First-principles data

- clean Cu(111) surface, reaction [C4H9S]* + Ru(EtCp)2 → EtCp* + [C4H9S]Ru(EtCp) (Ru(EtCp)2 = bis(ethylcyclopentadienyl)ruthenium) at a full inhibitor layer of butanethiol (bound by BuSH → C4H9S* + ½ H2; 6.1 per nm²), 1.48 nm² cell: r2SCAN+rVV10 (remark: not checked against measurements; a surface atom is drawn up, over an unknown barrier; an inhibitor lifts off the surface, over an unknown barrier; includes a rearrangement of the surface; the top may be a constrained point on the way into the layer) transition-state energy (relative to the separated reactants) 4.16 eV
- bare, unpassivated (-111) surface of the monoclinic polymorph of HfO2, S atom (in SH; bonded to H, and to Hf of the surface) of reacted H2S (split into SH (on Hf) and H (on O)), coverage 0.76 per nm²: PBEsol ΔSCF on r2SCAN+rVV10 geometries (remark: not checked against measurements; other products may be lower) core-level S 2p3/2 binding-energy shift (relative to S bonded to 2 H in gaseous H2S) -3.35 eV
- TiN(111), with a full layer of O in the places of the next N, and H on one O in three, reaction O-H* + SiMe3(NMe2) → O-SiMe3* + HNMe2 (first ligand exchange), 0.93 nm² cell: RPBE//r2SCAN+rVV10 (remark: r2SCAN+rVV10 missed its lab check on barriers; a higher saddle may lie on the way; the saddle covers only a later part of the step) activation barrier (from an intermediate) 1.86 eV, transition-state energy (relative to the separated reactants) 1.97 eV, reverse barrier (from the adsorbed products) 1.78 eV, overall barrier (largest rise from any state to a later one, desorption included) 1.97 eV
- [FeF3(H2O)2]⁻(aq), trigonal bipyramidal, quintet: B3LYP-D4/C-PCM with no outer waters O-H bond length of the most positive H 0.970 Å, zero-point energy 135.0 kJ/mol, coordination number of Fe 5
- β-silicon nitride, barium atom occupying a silicon lattice site, with the pure elements as reservoirs: r2SCAN with HSE06 band edges (remark: not converged with the cell's size; not checked against measurements) formation energy with Fermi level in mid gap 5.95 eV, most stable charge with Fermi level in mid gap -2 e
- thermal ALD of Ru on Ru(0001) from Ru(cymene)(chd), then N2O, doses: 10 Pa for 2 s then 100 Pa for 10 s, with 5 s purges, chd: 1,3-cyclohexadiene, cymene: p-cymene: a mean-field microkinetic model on optB88-vdW//rev-vdW-DF2 (worse than guessing on published processes) (remark: this model missed its lab check; the model has no sink for the precursor's carbon, so any that stays limits growth; self-limited growth, with solid C favoured) net Ru growth per cycle (300 °C) 0.58 atoms/nm²
- InP (F-43m), in shear on (110) along [1-10], other stresses relaxed: RPBE true shear stress (at 1.4% shear strain) 0.29 GPa, true shear stress (at 3.5% shear strain) 0.71 GPa, true shear stress (at 7% shear strain) 1.40 GPa, true shear stress (at 10.5% shear strain) 2.06 GPa, true shear stress (at 14% shear strain) 2.66 GPa, true shear stress (at 17.5% shear strain) 3.21 GPa
- cubic rhenium trioxide (Pm-3m), r2SCAN structure: DFT-PBEsol mean Fermi velocity 8.99 ×10⁵ m/s
- otherwise Cl-covered Si(001)-2×1, reaction SiH3CH3(g) → SiH2CH3* + H* (dissociative adsorption) at the two atoms of one dimer (bare Si and bare Si), 2.36 nm² cell: transition-state theory on r2SCAN+rVV10 (remark: this method missed its lab check on barriers) log10 of the rate of crossing the barrier in s⁻¹ (from the gas at 1 Torr, per free site, 400 °C) 4.8, log10 of the rate of crossing the barrier in s⁻¹ (from the gas at 1 Torr, per free site, 600 °C) 4.1, log10 of the rate of crossing the barrier in s⁻¹ (from the gas at 1 Torr, per free site, 800 °C) 3.8, log10 of the rate of crossing the barrier in s⁻¹ (from the gas at 1 Torr, per free site, 1000 °C) 3.5, log10 of the rate constant of crossing the barrier in s⁻¹ (from the adsorbed state, 400 °C) 10.5, log10 of the rate constant of crossing the barrier in s⁻¹ (from the adsorbed state, 600 °C) 11.0
- amorphous mixed oxide of indium, gallium and zinc in the atomic proportions 2:1:2, Zn atom (bonded to 4 O at 1.91 to 2.02 Å), defect-free, quenched sample 3: r2SCAN with semicore states (remark: such values missed their lab check; a learned potential made the glass) quadrupole coupling C_Q of ⁶⁷Zn 20.3 MHz
- O_i in an m-HfO2(001) stack with Ti3AlC(001) electrodes on both sides, 2.1 Å from the electrode's outer plane at interface 2, 7.5×10¹³ per cm²: DFT-PBEsol (remark: one site in one model) number of Bader electrons that the electrode gains from the defect -0.46, Bader charge of the O atom -1.31 e
- TaI5 on the (101) face of low-cristobalite SiO2 bearing 4.9 single silanol groups per nm², coverage 0.61 per nm², intact: r2SCAN+rVV10 (remark: this method missed its lab check) adsorption energy (negative if bound) -1.13 eV
- dissociative ionization of gaseous HC3N to NCC⁺ + CH + 2e⁻ by electron impact, parent molecule: cyanoacetylene: PBE0-D3(BJ)//ωB97X-D3(BJ) thermochemical threshold energy at 0 K 20.44 eV
- (Zn, Zr)-codoped w-GaN with Zn on 16.7% and Zr on 16.7% of cation sites, (0001) film at -2% biaxial strain, one quasi-random Ga32Zn8Zr8N48 cell: DFT (LDA) (remark: the same calculation in r2SCAN+rVV10 missed its lab check) optical permittivity perpendicular to c 6.53, optical permittivity along c 6.80
- wurtzite CdSe (P63mc), La on Cd's site, in the growth that favours it most, with chemical potentials relative to the elements of -3.69 eV for La and 0 eV for Cd: r2SCAN+rVV10 with HSE06 band edges + a hydrogenic model with r2SCAN's band mass (remark: not checked against measurements) formation energy with Fermi level at valence band top (charge 0) 1.41 eV
- the aqueous conversion of [Ru(C6H6O7)(H2O)4]⁺ (octahedral, doublet, ligand bound by 1 alcohol O and 1 carboxyl O, protonated at carboxyl O ×2) to [Ru(C6H6O7)(H2O)3]⁺ (octahedral, doublet, ligand bound by 1 alcohol O and 2 carboxyl O, protonated at carboxyl O ×2), balanced by liquid water; ligand, in any protonation state: citrate: r2SCAN-D4/SMD//B3LYP-D4 with no outer waters (remark: not checked against measurements) standard Gibbs energy change at 25 °C -10.0 kJ/mol
- SiH3 on clean C54-TiSi2(001), coverage 0.64 per nm², intact: r2SCAN+rVV10 (remark: the thin slab distorts; the surface is metastable, as it has a lower form) net Bader charge on the adsorbate -0.56 e, work function change on adsorption 0.16 eV, magnitude of the adsorbate's Hirshfeld spin moment 0.00 μB
- CH3CHCHC(ads) → CH2CHCHC(ads) + H(ads) on the Rh(111) surface: optB88-vdW//rev-vdW-DF2 (remark: not checked against measurements) reaction energy (each species adsorbed separately) -0.25 eV
- protonolysis channel of the gas-phase ScCl3 + HN(CH3)2 reaction leading to Sc(N(CH3)2)Cl2 + HCl: collision-limit rate theory on ωB97M-V//ωB97X-D3(BJ) (remark: this method missed its lab check on rates; no saddle was found, and the real rate may be far lower; the pair may be trapped as a complex) log10 of an upper bound on the reaction probability per collision (100 °C, high-pressure limit) -11.9, log10 of an upper bound on the reaction probability per collision (200 °C, high-pressure limit) -9.6, log10 of an upper bound on the reaction probability per collision (300 °C, high-pressure limit) -8.0, log10 of an upper bound on the reaction probability per collision (400 °C, high-pressure limit) -7.0
- cleavage of the C2H4–H bond in gas-phase C2H5, parent molecule: ethyl radical: CCSD(T)//ωB97X-D3(BJ) (remark: not checked against measurements) bond dissociation energy at 0 K 1.50 eV
- hydroxylated m-ZrO2(-111) with 4.5 bridging OH/nm², MoO2Cl2 adsorbed on a full inhibitor layer of ethanol (bound by EtOH + OH* → C2H5O* + H2O; 4.5 per nm²), 1.33 nm² cell: transition-state theory on optB88-vdW//r2SCAN+rVV10 (remark: not checked against measurements; with estimated vibrations) Arrhenius activation energy of molecular desorption (400 °C) 1.61 eV, log10 of the rate constant of molecular desorption in s⁻¹ (250 °C) 3.1, log10 of the rate constant of molecular desorption in s⁻¹ (400 °C) 6.6, log10 of the rate constant of molecular desorption in s⁻¹ (550 °C) 8.8
- amorphous phase of InGaZnO4 (270 K/ps quench), O atom (of those within 4 Å) whose 1s level changes most at an O vacancy holding one H (charge -1; with two electrons trapped on metals): HSE06 on r2SCAN geometries (remark: such values missed their lab check; a learned potential made the glass; most sites may ionize in a larger cell; some sites aren't minima in HSE06; most sites include a lasting rearrangement of the glass; most sites are probably less stable than at charge +1) size of the quadrupole coupling C_Q of ¹⁷O (mean over 22 sites) 4.21 MHz, size of the quadrupole coupling C_Q of ¹⁷O (lowest of 22 sites) 2.19 MHz, size of the quadrupole coupling C_Q of ¹⁷O (highest of 22 sites) 6.23 MHz, scatter (1σ) of the size of the quadrupole coupling C_Q of ¹⁷O (over 22 sites) 1.18 MHz, size of the quadrupole coupling C_Q of ¹⁷O (mean over the 3 sites where it's bonded to 1 In and 2 Ga) 4.42 MHz, size of the quadrupole coupling C_Q of ¹⁷O (mean over the 3 sites where it's bonded to 1 In, 1 Ga and 1 Zn) 4.50 MHz
- interstitial O near the interface of amorphous Al2O3 on amorphous InGaZnO4, 2.3 Å into the amorphous InGaZnO4 from interface 1, bonded to 2 O at charge +2, bonded to 2 Ga + 1 Zn at charge -2: HISS (remark: one site in one model; the defect moves or rebonds away from this site; not converged with the cell's size; the same calculation in HSE06 missed its lab check) effective correlation energy U (charge 0) 1.23 eV
- gas-phase abstraction pathway from SiH2Cl2 + Cl to SiHCl2 + HCl: ωB97X-D3(BJ) Cl-H distance (new bond in the second product) 1.28 Å, Cl-H Mayer bond order (new bond in the second product) 0.99, Hirshfeld charge on the Cl in the second product -0.13 e